Q: What does r2SCAN give for tetragonal BCuMgRh₂ (space group P4/mmm)?
A: The nearest neighbours (Cu–B) is 1.95 Å, the nearest neighbours (Rh–B) is 2.04 Å and the nearest neighbours (Mg–Rh) is 2.82 Å.

Q: What does r²SCAN+rVV10 give for C<sub>7</sub>H<sub>9</sub>CuNO<sub>7</sub>P<sub>2</sub> (space group P-1, #2)?
A: The mean Bader charge (N) is -1.35 e, the mean Bader charge (H) is 0.29 e, the mean Bader charge (Cu) is 1.23 e, the mean Bader charge (C) is 0.05 e, the mean Bader charge (P) is 3.60 e and the mean Bader charge (O) is -1.43 e.

Q: What does r²SCAN+rVV10 give for C<sub>6</sub>H<sub>17</sub>BClN (space group P2<sub>1</sub>, #4)?
A: The quadrupole coupling size (N) is 2.15 MHz, the highest NQR line (N) is 1.63 MHz, the field gradient Vzz (Cl) is 18.7 ×10²¹ V/m², the field gradient's asymmetry (Cl) is 0.12, the quadrupole coupling size (Cl) is 37.0 MHz and the highest NQR line (Cl) is 18.6 MHz.

Q: What does HSE06 give for SrCuP<sub>2</sub>O<sub>7</sub> (space group P2<sub>1</sub>/c, #14)?
A: The calculated band gap is 4.36 eV.

Task: estimate the HSE06 result for NaLaP4O12 (space group P21/c).
Answer: calculated band gap 7.72 eV

Q: What does r²SCAN shifted to the HSE06 gap + spin-orbit coupling give for Ba<sub>4</sub>PbSe<sub>5</sub> (space group I4, #79)?
A: The refractive index at long wavelengths is 2.41, the electronic permittivity is 5.80, the refractive index at 589 nm is 2.64, the birefringence at long wavelengths is 0.018, the birefringence at 589 nm is 0.086 and the Abbe number is 6.0.

Task: estimate the r²SCAN+rVV10 result for Fr5Sb2Br12 (space group C2/m).
Answer: volume 49.4 Å³/atom

Task: estimate the r2SCAN result for CaSe<sub>2</sub> (space group I4/mcm, #140).
Answer: elastic constant (C11) 87.0 GPa, elastic constant (C12) 61.3 GPa, elastic constant (C13) 19.5 GPa, elastic constant (C33) 88.0 GPa, elastic constant (C44) 27.0 GPa and elastic constant (C66) 68.1 GPa

Task: estimate the r2SCAN result for Pd<sub>6</sub>Au<sub>3</sub>Te (space group P2<sub>1</sub>/m, #11).
Answer: field gradient Vzz (Te) 7.11 ×10²¹ V/m² and field gradient's asymmetry (Te) 0.45

Q: What does r²SCAN+rVV10 give for CdTe (space group Pmmn, #59)?
A: The distance to the next valence band is 0.00 eV.

Q: What does r2SCAN give for ScMg2Pt (space group Cmcm)?
A: The mean Bader basin volume (Sc) is 13.9 Å³, the mean Bader basin volume (Mg) is 9.3 Å³ and the mean Bader basin volume (Pt) is 46.3 Å³.

Q: What does r2SCAN give for Sc<sub>2</sub>PtGa (space group P2<sub>1</sub>/m, #11)?
A: The bulk modulus is 94 GPa.